DFT results

Q: What does ωB97M(2)//PBE0-D3(BJ) give for the gas-phase reaction Nb(nPr)F4 → NbF4 + nPr (remark: not checked against measurements)?
A: The DH_298 (bond dissociation enthalpy) is 224.9 kJ/mol.

Task: estimate the r2SCAN-D4//PBE0-D3(BJ) result for the gas-phase reaction GeH3(NHtBu) → GeH3 + NHtBu (remark: not checked against measurements).
Answer: DH_298 (bond dissociation enthalpy) 296.8 kJ/mol

Task: estimate the ωB97M(2)//PBE0-D3(BJ) result for the gas-phase reaction Pt(PF3)4 → Pt(PF3)3 + PF3 (remark: not checked against measurements).
Answer: DH_298 (bond dissociation enthalpy) 123.7 kJ/mol

Task: estimate the PBE0-D3(BJ) result for the gas-phase reaction Ni(CO)3(OH2) → Ni(CO)3 + H2O (remark: this method missed its lab check).
Answer: DH_298 (bond dissociation enthalpy) 18.7 kJ/mol and molar reaction entropy Δ_rS_m at 298 K and 1 bar 113 J/(mol K)

Q: What does ωB97M-V//PBE0-D3(BJ) give for the gas-phase reaction Sn(NH2)2(NMe2)2 → Sn(NH2)2(NMe2) + NMe2 (remark: not checked against measurements)?
A: The DH_298 (bond dissociation enthalpy) is 242.1 kJ/mol, the reaction Gibbs free energy at 298 K and 1 bar is 183 kJ/mol, the reaction Gibbs free energy at 500 K and 1 bar is 142 kJ/mol and the reaction Gibbs free energy at 700 K and 1 bar is 101 kJ/mol.

Q: What does ωB97M(2)//PBE0-D3(BJ) give for the gas-phase reaction SnH3(NEt2) → SnH2(NEt2) + H?
A: The DH_298 (bond dissociation enthalpy) is 300.8 kJ/mol.

Q: What does PBE0-D3(BJ) give for the gas-phase reaction Zn(guan)2 → Zn(guan) + guan (guan: N,N'-diisopropyl-2-dimethylamidoguanidinato) (remark: not checked against measurements)?
A: The DH_298 (bond dissociation enthalpy) is 363.4 kJ/mol and the molar reaction entropy Δ_rS_m at 298 K and 1 bar is 224 J/(mol K).

Task: estimate the CCSD(T)//PBE0-D3(BJ) result for the gas-phase reaction BeBr2 → BeBr + Br (remark: not checked against measurements).
Answer: DH_298 (bond dissociation enthalpy) 468.2 kJ/mol

Q: What does ωB97M(2)//PBE0-D3(BJ) give for the gas-phase reaction HfCl2(OH)2 → HfCl(OH)2 + Cl (remark: not checked against measurements)?
A: The DH_298 (bond dissociation enthalpy) is 509.1 kJ/mol.

Q: What does ωB97M-V//PBE0-D3(BJ) give for the gas-phase reaction SiF3(acac) → SiF3 + acac (acac: acetylacetonato) (remark: not checked against measurements)?
A: The DH_298 (bond dissociation enthalpy) is 470.5 kJ/mol, the reaction Gibbs free energy at 298 K and 1 bar is 407 kJ/mol, the reaction Gibbs free energy at 500 K and 1 bar is 364 kJ/mol and the reaction Gibbs free energy at 700 K and 1 bar is 320 kJ/mol.

Q: What does CCSD(T)//PBE0-D3(BJ) give for the gas-phase reaction TeH(OEt) → TeH + OEt (remark: not checked against measurements; spin-orbit coupling is treated only roughly)?
A: The DH_298 (bond dissociation enthalpy) is 206.5 kJ/mol.

Q: What does ωB97M-V//PBE0-D3(BJ) give for the gas-phase reaction Fe(CO)4(py) → Fe(CO)4 + pyridine (py: pyridine) (remark: this method missed its lab check; unsure, as CCSD(T) disagrees; a ground state's spin is unsure)?
A: The DH_298 (bond dissociation enthalpy) is 101.7 kJ/mol, the reaction Gibbs free energy at 298 K and 1 bar is 46 kJ/mol, the reaction Gibbs free energy at 500 K and 1 bar is 5 kJ/mol and the reaction Gibbs free energy at 700 K and 1 bar is -34 kJ/mol.

Q: What does PBE0-D3(BJ) give for the gas-phase reaction CuCp(NH3) → CuCp + NH3 (remark: this method missed its lab check)?
A: The DH_298 (bond dissociation enthalpy) is 143.0 kJ/mol and the molar reaction entropy Δ_rS_m at 298 K and 1 bar is 101 J/(mol K).

Q: What does r2SCAN-D4//PBE0-D3(BJ) give for the gas-phase reaction SnCl2(NHMe2) → SnCl2 + HNMe2 (remark: not checked against measurements)?
A: The DH_298 (bond dissociation enthalpy) is 113.7 kJ/mol.

Task: estimate the ωB97M(2)//PBE0-D3(BJ) result for the gas-phase reaction TaOF3 → TaOF2 + F.
Answer: DH_298 (bond dissociation enthalpy) 623.9 kJ/mol

Q: What does ωB97M(2)//PBE0-D3(BJ) give for the gas-phase reaction TeH(OH) → TeH + OH (remark: not checked against measurements; spin-orbit coupling is treated only roughly)?
A: The DH_298 (bond dissociation enthalpy) is 253.6 kJ/mol.

Task: estimate the PBE0-D3(BJ) result for the gas-phase reaction TeHCl → TeH + Cl (remark: spin-orbit coupling is treated only roughly).
Answer: DH_298 (bond dissociation enthalpy) 249.0 kJ/mol and molar reaction entropy Δ_rS_m at 298 K and 1 bar 105 J/(mol K)

Task: estimate the r2SCAN-D4//PBE0-D3(BJ) result for the gas-phase reaction In(NMe2)(OiPr)2 → In(NMe2)(OiPr) + OiPr (remark: not checked against measurements).
Answer: DH_298 (bond dissociation enthalpy) 264.7 kJ/mol

Q: What does r2SCAN-D4//PBE0-D3(BJ) give for the gas-phase reaction Ru(C2H4)(CO)4 → Ru(C2H4)(CO)3 + CO (remark: this method missed its lab check)?
A: The DH_298 (bond dissociation enthalpy) is 151.0 kJ/mol.

Q: What does r2SCAN-D4//PBE0-D3(BJ) give for the gas-phase reaction GeH3F → GeH3 + F?
A: The DH_298 (bond dissociation enthalpy) is 513.7 kJ/mol.

Q: What does PBE0-D3(BJ) give for the gas-phase reaction CoF2 → CoF + F?
A: The DH_298 (bond dissociation enthalpy) is 521.8 kJ/mol and the molar reaction entropy Δ_rS_m at 298 K and 1 bar is 130 J/(mol K).

Q: What does ωB97M-V//PBE0-D3(BJ) give for the gas-phase reaction Cu(acac)(NH3) → Cu(acac) + NH3 (acac: acetylacetonato) (remark: this method missed its lab check)?
A: The DH_298 (bond dissociation enthalpy) is 111.0 kJ/mol, the reaction Gibbs free energy at 298 K and 1 bar is 73 kJ/mol, the reaction Gibbs free energy at 500 K and 1 bar is 45 kJ/mol and the reaction Gibbs free energy at 700 K and 1 bar is 18 kJ/mol.

Task: estimate the ωB97M-V//PBE0-D3(BJ) result for the gas-phase reaction As(OH) → As + OH (remark: not checked against measurements).
Answer: DH_298 (bond dissociation enthalpy) 316.4 kJ/mol, reaction Gibbs free energy at 298 K and 1 bar 286 kJ/mol, reaction Gibbs free energy at 500 K and 1 bar 265 kJ/mol and reaction Gibbs free energy at 700 K and 1 bar 243 kJ/mol

Q: What does ωB97M-V//PBE0-D3(BJ) give for the gas-phase reaction Nb(OMe)5 → Nb(OMe)4 + OMe (remark: not checked against measurements)?
A: The DH_298 (bond dissociation enthalpy) is 366.7 kJ/mol, the reaction Gibbs free energy at 298 K and 1 bar is 310 kJ/mol, the reaction Gibbs free energy at 500 K and 1 bar is 274 kJ/mol and the reaction Gibbs free energy at 700 K and 1 bar is 239 kJ/mol.